DFT results

Crystal; Space group; Functional; Remark; Calculated band gap [eV]
rhombohedral TbSiSe₃; R3̄; HSE06; 4f levels left out; 2.17